a shorted capacitor of polar (Pca21) HfO2 (001) between W(110) electrodes, 8 cation planes thick, bcc W strained to fit the film, abrupt single-domain model, polarization counted from cubic fluorite, with 1 O removed for each outermost cation at its top interface, polarized toward the top interface by TASK on r²SCAN+rVV10 geometries (remark: not checked against measurements) -> change in electron barrier height at the top interface relative to the stoichiometric interface -1.92 eV
2H-aluminium nitride, nearest-neighbor V(N)–Zr(Al) pair, charge 0, spin 1, about Cs symmetry, nucleus: Al with 4 N at 1.88 to 1.90 Å, 3.31 Å from the atom with the most spin, mean of 2 alike by PBEsol on HSE06 geometries (remark: the sign means little, as η is near 1) -> ²⁷Al CQ -1.72 MHz
SiO2 (amorphous, Si-CH3 coverage 4.1 nm⁻²), F atom (bonded to Si of the surface) of reacted ClF3 (split into ClF (with no bond to the surface), CH3F (with CH3 from the slab, with no bond to the surface) and F (on Si)), coverage 0.69 per nm² by PBEsol ΔSCF on r²SCAN+rVV10 geometries (remark: not checked against measurements; one small patch, and a learned potential made the glass; other products may be lower) -> core-level F 1s binding-energy shift relative to F bonded to Cl in gaseous ClF3, a mean over 3 such atoms -0.96 eV
4H-carborundum, nearest-neighbor C(i)–Sc(Si) pair, on the quasi-cubic site of Si, net spin 0 μB at charge +1 and 1 μB at charge 0 by DD-r²SCAN + one-dimensional multiphonon theory with HSE06 coupling (remark: from an extrapolated curve; such values missed their lab check badly, and real capture can be far faster) -> hole capture cross section by direct multiphonon emission at 300 K for the defect in charge state 0 2.1e-18 cm²
ScF3(100) slab at its fivefold-coordinated site, ligand transfer F* + TiCl4 → Cl* + TiFCl3, which hands Cl to a top Sc atom (originally bonded to 5 F; already with 2 Cl in place of as many F), 1.62 nm² cell by rev-vdW-DF2//r²SCAN+rVV10 (remark: r2SCAN+rVV10 missed its lab check on barriers; a higher saddle may lie on the way; a lower path may exist; other bonds change too; the saddle covers only part of the step) -> E(TS) − E(adsorbed state) 0.34 eV, transition-state energy relative to the separated reactants -0.59 eV, activation energy of the reverse reaction, measured from the adsorbed products 0.01 eV, overall barrier including desorption (largest rise from any state to a later one) 0.72 eV
monoclinic (P21/c) Hf0.5Zr0.5O2 with Ga on 6.25% of the cation sites and P on 6.25% of the cation sites, stress-free, one quasi-random Hf14Zr14Ga2P2O64 cell by HSE (remark: not checked against measurements) -> mean high-frequency relative permittivity 4.23
amorphous In-Ga-Zn oxide (In:Ga:Zn = 2:1:3), O atom (bonded to 2 In and 2 Zn; 4.00 Å from the defect) at an O vacancy with one H 2.6 Å away (charge -1; as H on metal; the missing O was bonded to 3 In and 1 Zn; the metals nearest to the vacant site are In at 1.8 Å, Zn at 2.3 Å, In at 2.3 Å, In at 2.6 Å and Zn at 2.8 Å) by r²SCAN (remark: such values missed their lab check; a learned potential made the glass; it may ionize in a larger cell; metals trap two of the electrons, and in HSE06 such forms are almost never as stable as charge +1) -> ¹⁷O QCC (C_Q) 3.48 MHz, quadrupole asymmetry parameter η 0.41
diamond cubic Si (space group Fd-3m), Te on Si's site next to Te on Si's site, charge +1, spin 1/2, about C3v symmetry, nucleus: Si with 4 Si at 2.35 to 2.36 Å, 4.49 Å from the atom with the most spin, mean of 3 alike by DD-PBE0 on HSE06 geometries (remark: probably depends on the cell's size; the isotropic part lacks core polarization) -> isotropic hyperfine interaction with the ²⁹Si nucleus -19.0 MHz, ²⁹Si dipolar hyperfine coupling T (A∥ = a_iso + 2T) -0.21 MHz
gallium zinc oxide (amorphous, 1 Ga per 1 Zn), O atom (bonded to 1 Ga and 2 Zn; 2.35 Å from the defect) at an O vacancy holding one H (charge -1; as H on metal; the missing O was bonded to 2 Ga and 2 Zn; nearest metals Ga at 1.7 Å, Zn at 2.1 Å, Ga at 2.3 Å, Zn at 2.4 Å and Zn at 2.8 Å) by LAK on r²SCAN geometries (remark: such values missed their lab check; a learned potential made the glass; it may ionize in a larger cell; metals trap two of the electrons) -> ¹⁷O QCC (C_Q) 4.34 MHz
a-InGaZnO (In:Ga:Zn = 5:1:3), O atom (bonded to 3 In and 1 Zn; 2.24 Å from the defect) at interstitial H (charge -1; as H on metal; nearest metals In at 1.8 Å, In at 2.0 Å, Zn at 2.5 Å, Zn at 2.7 Å and In at 2.9 Å) by r²SCAN (remark: not checked against measurements; a learned potential made the glass; usually not the lowest form at this charge; without the cell's charged background, about 0.2 eV higher per unit of positive charge; with the core hole its sign may differ) -> O 1s binding energy shift in the initial-state approximation, relative to the O mean in the pristine film 0.17 eV, initial-state O 1s core-level shift (CLS) from the same atom's binding energy in the pristine structure -0.20 eV
amorphous Ga2O3, Ga atom (neighbours O at 1.81, 1.92, 1.97 and 2.05 Å; H at 1.70 Å; nearest metal Ga at 3.01 Å; 1.7 Å from the defect) at an O vacancy holding one H (charge 0; as H on metal; the missing O was bonded to 3 Ga; nearest metals Ga at 1.9 Å, Ga at 2.2 Å, Ga at 2.3 Å, Ga at 3.0 Å and Ga at 3.5 Å) by r²SCAN (remark: a learned potential made the glass; this form is never the stable one in HSE06) -> Ns↑ − Ns↓ in the atom's PAW sphere 0.010 electrons, l = 1 projected spin population in the atom's PAW augmentation sphere 0.010 electrons, spin-up minus spin-down d occupation in the atom's PAW sphere 0.003 electrons
TiN (space group Fm-3m), cleavage through a sheet of interstitial O in the (100) plane, 2.79 O per nm² or 1 per 4 primitive cells of the plane, neutral cell, cut between atomic planes 2.12 Å apart, with Ti and N outermost on both sides by RPBE on rescaled r²SCAN geometries (remark: not checked against measurements) -> segregation energy per O atom from the bulk to the relaxed fracture surface (negative for an embrittler) -4.83 eV, relative change in relaxed work of separation with respect to the pure crystal -103.7 %, relaxed cleavage energy (sum over both faces) -0.075 J m⁻²
bixbyite In2O3 (space group Ia-3), N on O's site next to Zn on In's site, charge +1, spin 1/2, on the In site with 6 O at a mean 2.19 Å, about C1 symmetry, nucleus: O with 4 In at 2.14 to 2.24 Å, 2.73 Å from the atom with the most spin by r²SCAN on HSE06 geometries (remark: in a test radical the isotropic part was over 25% off the all-electron value) -> ¹⁷O isotropic hyperfine coupling constant -16.9 MHz, anisotropic ¹⁷O hyperfine coupling constant b (A∥ = a + 2b) -6.50 MHz
amorphous Ga-Zn oxide (Ga:Zn = 2:1), O atom (bonded to 2 Ga; 2.19 Å from the defect) at an O vacancy holding one H (charge +1; as H on metal; the missing O was bonded to 2 Ga and 1 Zn; nearest metals Ga at 1.8 Å, Zn at 2.1 Å, Ga at 2.7 Å, Ga at 3.6 Å and Ga at 3.6 Å) by LAK on r²SCAN geometries (remark: such values missed their lab check; a learned potential made the glass) -> ¹⁷O QCC (C_Q) 4.31 MHz
V_O with added H near the a-HfO2/a-SiO2 interface, 2.0 Å into the amorphous HfO2 from interface 1 by TASK (remark: one site in one model; a metastable level in HSE06; includes a wider rearrangement of the stack; the same calculation in HSE06 missed its lab check) -> E(0/-1) − EV, with EV of amorphous HfO2 4.04 eV
bond cleavage in N2O* to yield NO* and N* on Ir(111) with an acetylacetonate adlayer of 3.1 ligands nm⁻², 1.61 nm² cell, acac: acetylacetonate by optB88-vdW//rev-vdW-DF2 (remark: the same calculation in rev-vdW-DF2 missed its lab check on clean surfaces' barriers; the layer has a lower arrangement that the search missed; the barrier may be far too high, as the path may not begin at the reactant's lowest pose; the search may have missed a lower arrangement of the layer) -> transition-state energy referenced to the vapour-phase reactant 0.09 eV
bare α-Al2O3(1-102), C atom (bonded to 3 H and C; one of 2 alike) of intact adsorbed acetylacetone (enol), coverage 0.82 per nm² by r²SCAN ΔSCF on r²SCAN+rVV10 geometries (remark: not checked against measurements; at best metastable, as a reacted form is lower) -> ΔBE(C 1s) relative to the C bonded to 3 H and C in gaseous acacH, average of 2 such atoms 0.32 eV, initial-state part of the C 1s shift (relative to C bonded to 3 H and C in gaseous Hacac, a mean over 2 such atoms) 1.21 eV, final-state (screening) part of the C 1s shift (relative to C bonded to 3 H and C in gaseous Hacac, a mean over 2 such atoms) -0.89 eV
monoclinic hafnium(IV) oxide, nearest-neighbor N(O)–In(Hf) pair, charge +1, spin 1/2, on the O site with 3 Hf at a mean 2.08 Å, about C1 symmetry, nucleus: Hf with 7 O at 2.03 to 2.24 Å, 3.08 Å from the atom with the most spin by PBEsol on HSE06 geometries -> Voronoi atomic spin population ρ 0.012 electrons
a-InGaZnO (In:Ga:Zn = 3:1:1), O atom (bonded to 1 In, 2 Ga and 1 Zn; to 1 In, 1 Ga and 1 Zn without the defect; 3.71 Å from the defect) at interstitial H (charge -1; as a hydroxyl; nearest metals Ga at 2.4 Å, In at 2.5 Å, In at 2.6 Å, Ga at 2.9 Å and In at 3.1 Å) by r²SCAN (remark: such values missed their lab check; a learned potential made the glass; it may ionize in a larger cell; metals trap two of the electrons, and in HSE06 such forms are almost never as stable as charge +1; includes a lasting rearrangement of the glass) -> ¹⁷O QCC (C_Q) 2.76 MHz, quadrupole asymmetry parameter η 0.36
amorphous In-Ga-Zn oxide (In:Ga:Zn = 1:2:1), O atom (neighbours Ga at 1.78 Å (which has 4 O), Ga at 1.80 Å (4 O); 3.77 Å from the defect) at an O vacancy (charge 0; the missing O was bonded to 1 In and 2 Ga; nearest metals Ga at 1.4 Å, Ga at 1.5 Å, In at 3.3 Å, In at 3.4 Å and Ga at 3.5 Å), 1 eV broadening, energy scale calibrated to ZnO's measured peak by r²SCAN with half a core hole (remark: such values missed their lab check; a learned potential made the glass; includes a lasting rearrangement of the glass) -> onset energy of the oxygen K-edge NEXAFS spectrum at the 0.25 Mb level 531.90 eV, center of mass of the O K-edge XAS spectrum between 528 and 548 eV 539.00 eV, E_peak (O K-edge XAS, peak 1 of 4) 534.7 eV, O K-edge absorption peak energy (2nd of 4 peaks) 537.9 eV, O K-edge photoabsorption peak location (no. 3 of 4) 544.2 eV, photon energy of the 4th of 4 absorption maxima at the oxygen K edge 546.8 eV
h-boron nitride (space group P63/mmc), nearest-neighbor Si(B)–B(N) pair, at the measured lattice, charge 0, spin 1/2, about Cs symmetry, nucleus: B with 2 N at 1.45 to 1.46 Å and 1 B at 1.61 Å, 1.61 Å from the atom with the most spin, mean of 2 alike by r²SCAN on HSE06 geometries (remark: in a test radical the isotropic part was over 25% off the all-electron value) -> isotropic ¹¹B hyperfine coupling constant -22.4 MHz, dipolar hyperfine coupling T of ¹¹B (A∥ = a_iso + 2T) 3.25 MHz
otherwise bare AlAs(110), reaction C2H5* + H* → C2H6(g) (recombinative desorption) at two bonded surface atoms (Al-C2H5 and As-H), 1.36 nm² cell by r²SCAN+rVV10 -> zero-point vibrational energy correction to the barrier height -0.06 eV, ZPE(separated products) − ZPE(initial state) 0.07 eV
Si(SiH3)F2-H + HF2⁻ + NH4⁺ (aq), Si-H bond cleavage (Si cluster), 3 further explicit waters, etchant at 1 mol/L, its parts already together, associative path by ωB97M-V/SMD//B3LYP-D4 (remark: this method missed its lab check; no saddle was found, so a constrained structure stands in for it) -> activation free energy from the separated reactants to the first transition state (Si–F bond formation) at 25 °C 31.0 kJ/mol
gaseous TeMe(NHtBu), name: (tert-butylamido)(methyl)tellurium by binary-encounter-Bethe (BEB) theory on Hartree-Fock orbitals with an ωB97M-V threshold (remark: not checked against measurements) -> total electron ionization cross section at 50 eV 20.1 Å², total electron ionization cross section at 70 eV 20.9 Å², total electron ionization cross section at 100 eV 20.0 Å², total electron ionization cross section at 200 eV 15.5 Å², total electron ionization cross section at 500 eV 8.96 Å², total electron ionization cross section at 1000 eV 5.39 Å²
first intermediate, acid hydrolysis (H3O⁺, aq.) of the Si-N bond of SiF3-NHSiH3, silicon nitride cluster, 2 further explicit waters, etchant at 1 mol/L, associative path; at this point: adduct by ωB97M-V/SMD//B3LYP-D4 -> Si(central)–N(leaving) Wiberg index 0.74, q_IAO(central Si) 2.00 e, net atomic charge of the leaving N from IAO population analysis -1.17 e, Wiberg bond index (WBI) for the new Si-O bond 0.37
ordered Hf0.5Zr0.5O2 (space group Pc), nearest-neighbor Ta(Hf)–La(Hf) pair, an ordered alloy, in its lowest form at each charge by HSE (remark: not checked against measurements) -> minimum principal component of the elastic dipole tensor for q = 0 (positive = expansive) 10.6 eV, middle principal value of the elastic dipole tensor Pij at q = 0 (positive = expands the crystal) 14.2 eV, largest eigenvalue of the defect force-dipole tensor at charge 0 (positive when the defect expands the lattice) 18.6 eV
CaO in the rock-salt structure with Zn occupying 2 of the 16 Ca sites in the cell, one quasi-random cell, stress-free, space group Fmm2 by r²SCAN+rVV10 (remark: not checked against measurements) -> effective number of neighbours coordinating calcium 6, largest calcium shift from the ideal position 0.05 angstrom, largest oxygen shift from the ideal position 0.13 angstrom
Pca2_1 Hf0.5Zr0.5O2 (111) slab in vacuum (6 cation layers), polar axis c, Hf and Zr in alternate planes, 1×2 cell, with 2 × (OH⁻ added on the positive face and H⁺ added on the negative face), doped with 2 Y for Hf and 1 O vacancy per 91 Å² cell, dopants in the middle layers by r²SCAN+rVV10 (remark: not checked against measurements) -> average effective coordination number of Y 6.4, mean Y–ligand bond length 2.274 angstrom, average Bader charge of Y 2.24 e, shortest Y–Y distance 6.39 angstrom, distance from the O vacancy to the nearest Y atom 2.10 angstrom, mean per-bond change in bond vector at large distances from the dopants 0.02 angstrom
one Ca atom on suspended single-layer 1H-WS2 with a vacancy cluster of one W plus its six nearest-neighbour S atoms, at the transition state for passing through by r²SCAN+rVV10 -> d⊥ from the sheet mid-plane 0.00 angstrom, net Bader charge of Ca 1.35 e, local magnetic moment on the Ca atom from Hirshfeld partitioning 0.23 Bohr magnetons, M_tot 4 Bohr magnetons, closest Ca–W distance 3.08 angstrom, sheet deformation energy 0.09 eV
gaseous InC12H33OSi3, the monomer of In2(C4H11OSi)2(CH2SiMe3)4 (C4H11OSi has SMILES C[Si](C)(C)C[O-], CH2SiMe3 has SMILES C[Si](C)(C)[CH2-]), from the crystal with space group P-1, 2 formula units per primitive cell, hypothetical packing copied from the Ga analogue by rev-vdW-DF2 -> net dipole moment 2.38 D, minimum harmonic wave number 26 1/cm
H_i near the a-La2O3/a-SiO2 interface, 3.1 Å into the amorphous La2O3 from interface 1, bonded to 1 La + 1 O at charge +1, bonded to 3 La at charge -1 by r²SCAN (remark: one site in one model; the H stays a proton, with its electrons on the stack's own atoms; the same calculation in HSE06 missed its lab check) -> defect effective U parameter centered on charge state 0 -1.46 eV
bare C54-TiSi2(001), Si atom (bonded to 2 Cl, and to 2 Si and 2 Ti of the surface) of intact adsorbed SiCl2, coverage 0.64 per nm² by r²SCAN ΔSCF on r²SCAN+rVV10 geometries (remark: not checked against measurements; the thin slab distorts; the surface is metastable, as it has a lower form; at best metastable, as a reacted form is lower) -> work-function-corrected Si 2p3/2 binding energy shift vs. Si with 2 bonded Cl neighbours in SiCl2 vapour (Φ of the adsorbate-free surface added) -4.98 eV, initial-state Si 2p3/2 binding energy shift (vs. Si bound to 2 Cl in gaseous SiCl2, work function of the adsorbate-free surface added) -1.06 eV, final-state (FS) term of the Si 2p3/2 CLS (ref. Si bound to 2 Cl in SiCl2 gas, adsorbate-free surface WF added) -3.92 eV